Simulation summary

1. ordered Si0.5Ge0.5 [No. 8], manganese on the silicon site (Mn(Si)) (next to 3 Ge and 1 Si), 1-in-18 replacement: LDA net spin magnetic moment per cell 3.002 μ_B, largest atomic spin magnetic moment 3.046 μ_B
2. MgSnP2O8 [No. 12], silicon on the phosphorus site (Si(P)), 1-in-6 replacement: r²SCAN+D3(BJ) net spin magnetic moment per cell 1 μ_B, largest atomic spin magnetic moment 0.606 μ_B